Computed values

At the r2SCAN meta-GGA level, Ga10 Ru3 Yb2 [P4/mbm] shows an energy of formation of -0.52 eV per atom.

According to r2SCAN meta-GGA, Ga1 Ni1 S7 Sm3 [P6₃] has an energy of formation of -1.78 eV per atom.

At the r2SCAN meta-GGA level, CaAgAu4 [F-43m] shows an energy of formation of -0.43 eV per atom.

At the r2SCAN+rVV10 level, Br6 Cd1 Dy1 Rb1 [P3̄1c] shows an energy of formation of -1.74 eV per atom.

At the r2SCAN+rVV10 level, Sr3PbBr6Cl2 [C2/m] shows an energy of formation of -2.14 eV per atom.

At the r2SCAN+rVV10 level, Al1 Li1 P2 Rb2 [Ibam] shows an energy of formation of -0.77 eV per atom.

According to r2SCAN meta-GGA, Ag3 Bi1 S6 Y2 [C2/m] has an energy of formation of -1.12 eV per atom.

According to r2SCAN meta-GGA, Zr2TaNi [P4/mmm] has an energy of formation of -0.10 eV per atom.